First-principles data

Au3Al in #71 / r²SCAN+rVV10 / reflectance at 589 nm: 66.14 % / refractive index at 589 nm: 2.118 / extinction coefficient at 589 nm: 3.912 / refractive index at 193 nm: 1.581 / extinction coefficient at 193 nm: 1.580